Simulation summary

When InAl5As6 in Pmm2 is calculated with SevenNet-0 (machine-learned potential), the average volume per atom is 24.4 Å³ per atom.
We ran GGA-PBE on Ba2AsVO6 in P4/mmm and found that its average volume per atom is 13.3 Å³ per atom.